First-principles data

OFR2 gives Ta8CrMo11C8N12 [P3m1] a density of states within about 0.4 eV of the Fermi level of 0.246 states/eV per atom. r²SCAN gives the Tl₂ZrSe₃(010) surface [P2₁/m, No. 11] (8.0 Å thick film) an electron affinity of 3.53 eV. TM predicts that a neutral Te vacancy (V_Te) in a sheet of WMoSe₂Te₂ (36-atom host supercell) (remark: doubtful) has an electron affinity of 4.08 eV. r²SCAN predicts that BaPtAl6 [P4/mmm] has a lattice constant a of 4.399 Å, a lattice constant c of 8.528 Å, a density of 4.975 g/cm³, a mean distance to the nearest neighbour of 2.708 Å and a mean distance from Ba to its 16 nearest neighbours of 3.510 Å.